Simulation summary

crystal	symmetry	theory	remark	result
tetragonal InBi(001)/hexagonal Ru(0001) stack	-	r2SCAN+rVV10	-	work of separation per unit area 2.36 J/m2; minimum interfacial distance 2.58 Å; contact potential difference (CPD) -0.693 eV
tetragonal Hf5Te4(100)/rhombohedral Ga2O3(01-12) stack	-	r2SCAN+rVV10	-	minimum interfacial distance 2.05 Å; interface dipole barrier -0.238 eV
monoclinic Sc2Si2O7(010) with a hexagonal MoTe2(0001) overlayer	-	r2SCAN+rVV10 with HSE06 band edges	-	VBO (film relative to the substrate) 2.05 eV; CBO (film relative to the substrate) -3.12 eV
R-3 TiNb3O6(10-11) on Pm-3m LaAlO3(110)	-	r2SCAN+rVV10 with HSE06 band edges	-	VBO (film relative to the substrate) 2.65 eV; CBO (film relative to the substrate) -0.873 eV
F-43m NbRuSb(100) on Fm-3m SrS(100)	-	r2SCAN+rVV10	-	work of separation per unit area 1.36 J/m2; minimum interfacial distance 2.62 Å; interface dipole barrier 1.90 eV
tetragonal BaTiO3(110) with a palmierite-type Ba3V2O8(01-12) overlayer	-	r2SCAN+rVV10 with HSE06 band edges	-	VBO (film relative to the substrate) -0.340 eV; CBO (film relative to the substrate) 1.72 eV
I4/mmm La2O2Te(101) on F-43m GaAs(111)B, fit 2	-	r2SCAN+rVV10 with HSE06 band edges	-	VBO (film relative to the substrate) -1.30 eV; CBO (film relative to the substrate) 0.0140 eV
cubic BaSe(100)/cubic RbBr(100) stack	-	r2SCAN+rVV10	-	work of separation per unit area 0.532 J/m2; minimum interfacial distance 3.38 Å; interface dipole barrier 0.439 eV
vertical CdPSe3/BiTeCl heterostructure of monolayers	-	HSE06 with r2SCAN's spin-orbit shift	-	theoretical bandgap of the bottom layer 1.54 eV; theoretical bandgap of the top layer 2.37 eV
Cmcm Nb2B3(010) on Fm-3m PbSe(110)	-	r2SCAN+rVV10	-	minimum interfacial distance 2.65 Å; interface dipole barrier 0.138 eV
3C-Ag(111) contact on cubic Rb2PtCl6(111), lattice match 3	-	r2SCAN+rVV10 with HSE06 band edges	this method failed a lab check: a barrier's change between two metals on one substrate	electron Schottky barrier 0.713 eV; hole Schottky barrier 2.30 eV
B2 TbZn(110) contact on trigonal GeO2(10-11)	-	r2SCAN+rVV10 with HSE06 band edges	this method failed a lab check: a barrier's change between two metals on one substrate; 4f levels left out	electron Schottky barrier 0.235 eV; hole Schottky barrier 5.20 eV
tetragonal NiSi3P4(102)/t-ZrO2(001) stack, lattice match 3	-	r2SCAN+rVV10	-	work of separation per unit area 0.772 J/m2; minimum interfacial distance 1.68 Å; interface dipole barrier 0.152 eV
P-31c Ti3O(10-11) on P4/mbm RbAlF4(001)	-	r2SCAN+rVV10	this method failed a lab check: work of separation	work of separation per unit area 0.265 J/m2
P63mc AlN(0001)A on P-3m1 MgO2H2(0001)	-	r2SCAN+rVV10 with HSE06 band edges	-	VBO (film relative to the substrate) 1.85 eV; CBO (film relative to the substrate) 0.947 eV
MgS/MgS0.625Se0.375 on Hg0.3125Mg0.6875S(001)	-	HSE06 + SOC	-	CBO (second layer relative to the first layer) -0.0804 eV; VBO (first layer relative to the second layer) -0.442 eV; theoretical bandgap of the first layer 4.44 eV; theoretical bandgap of the second layer 3.92 eV
fcc Ni(100)/cubic RuSi(100) stack	-	r2SCAN+rVV10	this method failed a lab check: work of separation	work of separation per unit area 4.32 J/m2
cubic TiN(100)/trigonal TiS2(0001) stack	-	r2SCAN+rVV10	-	minimum interfacial distance 2.56 Å; interface dipole barrier -3.08 eV
Cu2YGe2	I4/mmm, tetragonal	DFT-r2SCAN	-	volumetric mass density 7.19 g/cm^3; energy above the convex hull of competing phases -46 meV/atom; cohesive energy per atom 4.49 eV per atom; electronic density of states at the Fermi level N(EF) 0.22 per eV per atom
HfSi/ZnTe(001) interface	-	DFT-r2SCAN	-	interfacial energy γ 1.06 J/m2
Pm-3m CoGa(110) on Pmmn Cu3Al(100)	-	r2SCAN+rVV10	-	work of separation per unit area 3.31 J/m2; minimum interfacial distance 2.47 Å; contact potential difference (CPD) 0.0847 eV
MgEr2Si2	P4/mbm, tetragonal	DFT-r2SCAN	-	bulk modulus B0 86 GPa
trigonal Sc2C(0001)/rhombohedral Y2C(0001) stack	-	r2SCAN+rVV10	-	work of separation per unit area 2.23 J/m2; minimum interfacial distance 3.41 Å; contact potential difference (CPD) 0.439 eV
trigonal CaMg2As2(10-11)/cubic BaSnO3(100) stack, lattice match 2	-	r2SCAN+rVV10	-	work of separation per unit area 1.76 J/m2; minimum interfacial distance 2.02 Å; interface dipole barrier -0.294 eV